Computed values

- Sn6H18F2N2Pd in C2/m: r2SCAN+rVV10 (remark: doubtful) harmonic mean of the directional hole effective masses 6.995 m₀
- Al3Ga5As8 in R3m, -1% [11-20] uniaxial strain: DFT (PBEsol) mean atomic volume 22.7 Å³/atom